Calculated properties

RbNbO3 [#160]
functional: PBEsol
theoretical VBM–CBM gap: 2.39 eV

Hg2Ge2P3Sb [C2], on the lattice of Hg2Ge2P3As
functional: HSE06
theoretical VBM–CBM gap: 0.60 eV